DFT results

With AFQMC on cohesion (against r2SCAN), we obtain for beta-cryolite (AlNa3F6) (space group Immm) a correction by AFQMC to the cohesive energy of 0.03 eV per atom. With r²SCAN, we obtain for AuAgGd (space group Pnma) a volume of 22.1 Å³/atom. With r2SCAN+rVV10, we obtain for ZrOSe (space group P4/nmm) a density of 6.06 g/cm³ and a cohesive energy of 6.52 eV/atom. Calculations on Fe7Ta4Si6 (space group Im-3m) with PBE yield a largest atomic moment of 0.43 μB, a magnetisation of 0.11 T and a size of the spin polarisation at Fermi level of 90 %. Calculations on CdCs2F4 (space group I4/mmm) with r2SCAN+rVV10 yield a net moment of 0.00 μB/atom. Calculations on Rh7Lu4Ge6 (space group Im-3m) with PBE yield a density of 10.70 g/cm³, an energy above competing phases of -68 meV/atom, a cohesive energy of 5.58 eV/atom and a states at Fermi level of 0.48 per eV per atom. Calculations on GaAlO3 (space group R-3) with PBE yield a volume of 9.4 Å³/atom. Calculations on Ca3B2N4 (space group Immm) with r2SCANh yield a net moment of 0.00 μB/atom. With r2SCAN+U, we obtain for MoAlCa2O6 (space group P2_1/c) a volume of 10.9 Å³/atom. With AFQMC on cohesion (with the RPA's size correction), we obtain for CaBe2N2 (space group I4/mcm) a cohesive energy by AFQMC of 4.97 eV per atom and a share of the cohesive energy that comes from correlation of 33 %. Calculations on Be3OF4 (space group Amm2) with r²SCAN yield an energy of formation of -3.33 eV/atom. With PBE, we obtain for K2PtCl6-type TiRb2Cl6 an energy of formation of -1.86 eV/atom. Experiment gives it a formation enthalpy of -1767 kJ/mol. With HSE06, we obtain for Rb2Au3As2 (space group P-3m1) a calculated least direct gap of 1.80 eV. Calculations on PI4Cl3 (space group P-1) with HSE06 yield a calculated band gap of 2.11 eV. With r2SCAN+rVV10, we obtain for NiCoV2O6 (space group P1) a net moment of 0.30 μB/atom. With the RPA on formation and cohesion (on PBEsol's orbitals), we obtain for rock salt ScN a formation energy by the RPA of -2.06 eV per atom and a cohesive energy by the RPA of 6.28 eV per atom. In experiments on it, the formation enthalpy is -68 kcal/mol (298 K) and the cohesive energy is 6.7 eV per atom (rock-salt).